DFT results

gas-phase dissociative ionization e⁻ + SnMe2I2 → SnMe2I + I⁺ + 2 e⁻
functional: PBE0-D3(BJ)//ωB97X-D3(BJ)
remark: not checked against measurements
0 K thermochemical threshold energy: 13.18 eV

NiSi (space group Pnma), N trapped at a vacancy of Si, N next to 2 Si and 2 Ni, one Ni atom moved from its own site to a site of Si, including the vacancy's formation, N taken from NH3 with release of H2, removed Si referred to the pure element
functional: r2SCAN+rVV10 on rescaled r2SCAN geometries
remark: not checked against measurements
heat of solution without zero-point correction: 3.85 eV
ZPE-corrected solution energy (ZPE from r2SCAN): 3.45 eV

(0001) surface of wurtzite CoO bearing 5.7 bridging OH groups per square nanometre, representing cobalt native oxide, reaction [C4H9S]* + Ru(EtCp)2 → EtCp* + [C4H9S]Ru(EtCp) (Ru(EtCp)2 = bis(ethylcyclopentadienyl)ruthenium) at a full inhibitor layer of butanethiol (bound by BuSH + OH* → C4H9S* + H2O; 5.7 per nm²), 10 Pa gas pressure, 1.40 nm² cell
functional: transition-state theory on rev-vdW-DF2//r2SCAN+rVV10
remark: not checked against measurements; a structure isn't fully relaxed; from a constrained structure, not a true saddle; this method nearly closes the oxide's gap; with estimated vibrations
log10[k(250 °C)/s⁻¹] for the adsorbed precursor state reacting: -81.0

the gas-phase dissociation Mo(C4H6)(CO) → Mo(CO) + 1,3-C4H6, ligand: butadiene
functional: B2GP-PLYP-D3(BJ)//ωB97X-D3(BJ)
remark: not checked against measurements
bond dissociation energy at 0 K: 3.37 eV

single ruthenium atom on the (111) face of rhodium
functional: RPBE
remark: the same calculation in r2SCAN+rVV10 missed its lab check on metal adatoms; functionals disagree on its spin
Eb of the adatom relative to the free atom (negative = bound): -3.979 eV

zinc-blende InP (space group F-43m), interstitial Li
functional: r2SCAN+rVV10
QTAIM charge of the Li atom with the defect in the +1 charge state: 0.87 e

hydroxylated ZnO (wurtzite) (0001), 5.6 bridging OH/nm^2, reaction O-ZnEt* + OH → O-Zn(OH)* + Et (ligand's substitution by a radical; following O-H* + ZnEt2 → O-ZnEt* + C2H6; the grafted Zn is bonded to one O and one OH of the surface), 1.08 nm² supercell
functional: rev-vdW-DF2//r2SCAN+rVV10
remark: not checked against measurements; the polar slab has an unscreened field; the surface has already gained unpaired spins
pre-reaction adsorption energy, negative when bound: -2.36 eV

4H-SiC (space group P63mc), interstitial N, 4H polytype, neutral, 1 unpaired electron, 1e20 defects/cm³
functional: HSE06 (partly with r2SCAN force constants) + T-matrix and Boltzmann transport
remark: the same calculation in r2SCAN missed its lab check; leaves out scattering by the defect's spin or reorientation; from a small supercell, whose images affect the defect strongly
average phonon-defect relaxation rate 1/τ at 2 THz, force-constant change only: 0.20 ns⁻¹
average phonon-defect relaxation rate 1/τ at 3 THz, force-constant change only: 1.3 ns⁻¹
average phonon-defect relaxation rate 1/τ at 4 THz, force-constant change only: 5.8 ns⁻¹
average phonon-defect relaxation rate 1/τ at 6 THz, force-constant change only: 86 ns⁻¹
average phonon-defect relaxation rate 1/τ at 8 THz, force-constant change only: 100 ns⁻¹
average phonon-defect relaxation rate 1/τ at 12 THz, force-constant change only: 66 ns⁻¹